Calculated properties

Crystal	Space group	System	Functional	Remark	Result
IrNiPtSi3	No. 160	-	DFT-r2SCAN	-	theoretical density 9.867 g/cm³; mean NN distance 2.327 Å; a-axis length 3.661 Å; unit-cell parameter c 23.06 Å; ⟨dNN⟩ (Ir site, 8-fold coordination) 2.596 Å
Ba2GeS2Se2	No. 11	-	DFT-r2SCAN	-	theoretical density 4.543 g/cm³; mean NN distance 2.537 Å; a-axis length 7.037 Å; cell parameter along the b axis 6.907 Å; unit-cell parameter c 9.037 Å; conventional unit-cell parameter β 108.6 deg
ordered Ba0.5Sr0.5MgZn2Ge2	No. 12	-	DFT-r2SCAN	-	theoretical density 5.335 g/cm³; mean NN distance 2.696 Å; a-axis length 17.64 Å; cell parameter along the b axis 4.315 Å; unit-cell parameter c 7.428 Å; conventional unit-cell parameter β 114.7 deg
Cd2S2Se3TeZn4	No. 5	-	DFT-r2SCAN	-	theoretical density 5.172 g/cm³; mean NN distance 2.463 Å; a-axis length 5.791 Å; cell parameter along the b axis 17.53 Å; unit-cell parameter c 5.789 Å; conventional unit-cell parameter β 90.41 deg
C2FeN2Se2	No. 12	-	r2SCAN+rVV10	not the ground state	theoretical density 3.488 g/cm³; mean NN distance 1.464 Å; a-axis length 10.79 Å; cell parameter along the b axis 3.837 Å; unit-cell parameter c 6.216 Å; conventional unit-cell parameter β 100.5 deg
Au2Ba4O6S2Sr	No. 12	-	DFT-r2SCAN	-	theoretical density 6.391 g/cm³; mean NN distance 2.255 Å; a-axis length 10.19 Å; cell parameter along the b axis 10.13 Å; unit-cell parameter c 7.557 Å; conventional unit-cell parameter β 127.4 deg
Nb2CrMn	Fm-3m	+1% uniaxial strain along [001]	DFT-r2SCAN	-	theoretical density 8.379 g/cm³; mean NN distance 2.661 Å; smallest first-neighbour distance of chromium 2.661 Å; largest Cr–ligand distance in the first coordination shell 2.661 Å; mean transverse strain ε_trans -0.235 %
ordered Sn0.25Ge0.75S2	No. 1	-	DFT-r2SCAN	-	theoretical density 3.273 g/cm³; mean NN distance 2.235 Å; a-axis length 6.045 Å; cell parameter along the b axis 6.162 Å; unit-cell parameter c 8.077 Å; mean bond length at the Sn site for 4-fold coordination 2.417 Å